[transition-state theory on rev-vdW-DF2//r²SCAN+rVV10] bare Ru(0001), RuO4 adsorbed on a full inhibitor layer of benzaldehyde (bound by benzaldehyde → C7H5O* + ½ H2; 2.5 per nm²), less one molecule per cell,, 1.57 nm² cell (remark: not checked against measurements; the adsorbed precursor has a lower state, perhaps behind a barrier; with estimated vibrations): Arrhenius activation energy of molecular desorption (250 °C) = 3.80 eV, log10 of the rate constant of molecular desorption in s⁻¹ (150 °C) = -27.6, log10 of the rate constant of molecular desorption in s⁻¹ (250 °C) = -18.9, log10 of the rate constant of molecular desorption in s⁻¹ (350 °C) = -13.0
[transition-state theory on r²SCAN+rVV10] bare W(110), methoxytrimethylsilane adsorbed, 1.13 nm² cell: Arrhenius activation energy of molecular desorption (250 °C) = 1.00 eV, log10 of the prefactor of molecular desorption in s⁻¹ (250 °C) = 18.2, log10 of the rate constant of molecular desorption in s⁻¹ (150 °C) = 6.3, log10 of the rate constant of molecular desorption in s⁻¹ (250 °C) = 8.6, log10 of the rate constant of molecular desorption in s⁻¹ (350 °C) = 10.1, log10 of the rate constant of molecular desorption in s⁻¹ (450 °C) = 11.2
[transition-state theory on rev-vdW-DF2//r²SCAN+rVV10] amorphous HfO2 film surface with an areal OH density of 6.7/nm², 1,2,4-triazole adsorbed, A = 1.19 nm² per cell (remark: not checked against measurements; one patch of a glass that a learned potential made): Arrhenius activation energy of molecular desorption (250 °C) = 1.19 eV, log10 of the rate constant of molecular desorption in s⁻¹ (150 °C) = 3.1, log10 of the rate constant of molecular desorption in s⁻¹ (250 °C) = 5.8, log10 of the rate constant of molecular desorption in s⁻¹ (350 °C) = 7.7, log10 of the rate constant of molecular desorption in s⁻¹ (450 °C) = 9.0
[transition-state theory on optB88-vdW//r²SCAN+rVV10] amorphous TiO2 film surface with an areal OH density of 4.1/nm², tetrakis(dimethylamido)hafnium adsorbed, A = 1.46 nm² per cell (remark: not checked against measurements; one patch of a glass that a learned potential made): Arrhenius activation energy of molecular desorption (250 °C) = 2.17 eV, log10 of the rate constant of molecular desorption in s⁻¹ (150 °C) = -1.3, log10 of the rate constant of molecular desorption in s⁻¹ (250 °C) = 3.6, log10 of the rate constant of molecular desorption in s⁻¹ (350 °C) = 7.0, log10 of the rate constant of molecular desorption in s⁻¹ (450 °C) = 9.4
[transition-state theory on optB88-vdW//r²SCAN+rVV10] bare Co(0001) slab, MoO2Cl2 adsorbed on a full inhibitor layer of aniline (bound by aniline → C6H6N* + ½ H2; 2.0 per nm²), less one molecule per cell,, A = 1.47 nm² per cell (remark: not checked against measurements; with estimated vibrations): Arrhenius activation energy of molecular desorption (400 °C) = 2.59 eV, log10 of the rate constant of molecular desorption in s⁻¹ (250 °C) = -7.8, log10 of the rate constant of molecular desorption in s⁻¹ (400 °C) = -2.2, log10 of the rate constant of molecular desorption in s⁻¹ (550 °C) = 1.3
[transition-state theory on HSE06-D3(BJ)//r²SCAN+rVV10] amorphous Si3N4, surface groups: 4.3 NH2/nm² + 4.3 NH/nm², benzoic acid adsorbed, A = 1.16 nm² per cell (remark: not checked against measurements; one patch of a glass that a learned potential made; the slab has a lower form): Arrhenius activation energy of molecular desorption (250 °C) = 1.19 eV, log10 of the rate constant of molecular desorption in s⁻¹ (150 °C) = 4.1, log10 of the rate constant of molecular desorption in s⁻¹ (250 °C) = 6.8, log10 of the rate constant of molecular desorption in s⁻¹ (350 °C) = 8.7, log10 of the rate constant of molecular desorption in s⁻¹ (450 °C) = 10.0
[transition-state theory on ωB97M-V//r²SCAN+rVV10] methylated a-SiO2 representing SiOCH, with surface densities of 2.8 nm⁻² for Si-CH3 and 1.4 nm⁻² for OH, tris(dimethylamino)silane adsorbed, A = 1.45 nm² per cell (remark: not checked against measurements; one patch of a glass that a learned potential made; the slab may have a lower form): Arrhenius activation energy of molecular desorption (250 °C) = 0.77 eV, log10 of the rate constant of molecular desorption in s⁻¹ (150 °C) = 9.3, log10 of the rate constant of molecular desorption in s⁻¹ (250 °C) = 11.1, log10 of the rate constant of molecular desorption in s⁻¹ (350 °C) = 12.3, log10 of the rate constant of molecular desorption in s⁻¹ (450 °C) = 13.1
[transition-state theory on ωB97M-V//r²SCAN+rVV10] amorphous Al2O3 film surface with an areal OH density of 7.2/nm², isopropanol adsorbed, A = 1.11 nm² per cell (remark: not checked against measurements; one patch of a glass that a learned potential made; the slab has a lower form): Arrhenius activation energy of molecular desorption (250 °C) = 1.14 eV, log10 of the rate constant of molecular desorption in s⁻¹ (150 °C) = 3.7, log10 of the rate constant of molecular desorption in s⁻¹ (250 °C) = 6.3, log10 of the rate constant of molecular desorption in s⁻¹ (350 °C) = 8.0, log10 of the rate constant of molecular desorption in s⁻¹ (450 °C) = 9.3
[transition-state theory on ωB97M-V//r²SCAN+rVV10] amorphous MoO3 with 4.1 OH per nm² (a model of molybdenum's native oxide), MoO2Cl2 adsorbed, 1.46 nm² cell (remark: not checked against measurements; one patch of a glass that a learned potential made): Arrhenius activation energy of molecular desorption (250 °C) = 0.58 eV, log10 of the rate constant of molecular desorption in s⁻¹ (150 °C) = 10.6, log10 of the rate constant of molecular desorption in s⁻¹ (250 °C) = 12.0, log10 of the rate constant of molecular desorption in s⁻¹ (350 °C) = 12.9
[transition-state theory on optB88-vdW//r²SCAN+rVV10] clean TiN(100) surface, SiH2I2 adsorbed on a full inhibitor layer of aniline (bound by aniline → C6H6N* + ½ H2; 4.5 per nm²), less one molecule per cell,, A = 1.78 nm² per cell (remark: not checked against measurements; with estimated vibrations): Arrhenius activation energy of molecular desorption (400 °C) = 0.79 eV, log10 of the rate constant of molecular desorption in s⁻¹ (250 °C) = 9.1, log10 of the rate constant of molecular desorption in s⁻¹ (400 °C) = 10.8, log10 of the rate constant of molecular desorption in s⁻¹ (550 °C) = 11.9
[transition-state theory on r²SCAN+rVV10] NH2/NH3-terminated AlN(0001), with NH2 on 3/4 and NH3 on 1/4 of the topmost Al atoms, tricarbonyl(cycloheptatriene)molybdenum adsorbed, A = 1.00 nm² per cell (remark: not checked against measurements; the polar slab has an unscreened field): Arrhenius activation energy of molecular desorption (250 °C) = 0.61 eV, log10 of the prefactor of molecular desorption in s⁻¹ (250 °C) = 17.7, log10 of the rate constant of molecular desorption in s⁻¹ (150 °C) = 10.4, log10 of the rate constant of molecular desorption in s⁻¹ (250 °C) = 11.8, log10 of the rate constant of molecular desorption in s⁻¹ (350 °C) = 12.8
[transition-state theory on optB88-vdW//r²SCAN+rVV10] bare TiSi2(001) in the C54 phase, butanal adsorbed, A = 1.57 nm² per cell (remark: not checked against measurements; the adsorbed molecule has a nearly broken bond; the slab has a lower form): Arrhenius activation energy of molecular desorption (250 °C) = 2.24 eV, log10 of the rate constant of molecular desorption in s⁻¹ (150 °C) = -7.9, log10 of the rate constant of molecular desorption in s⁻¹ (250 °C) = -2.8, log10 of the rate constant of molecular desorption in s⁻¹ (350 °C) = 0.7, log10 of the rate constant of molecular desorption in s⁻¹ (450 °C) = 3.1